Calculations on CaPtAl11 (C2/m) with r²SCAN yield a volume of 17 Å³/atom.
Calculations on ScFeNiAl (F-43m, No. 216) with r²SCAN yield an interband ε2 (3 eV) of 11 and an interband ε2 (5 eV) of 10.